First-principles data

Formula  Case  Functional  Remark  ΔE_seg,FS from substitutional bulk Mo, minimum-energy site on either fracture surface, negative if bound [eV]
Cr-doped Σ3 (112)[1-10] symmetric tilt grain boundary in bcc Mo  one solute atom per 0.73 nm²  r²SCAN  not checked against measurements  -0.41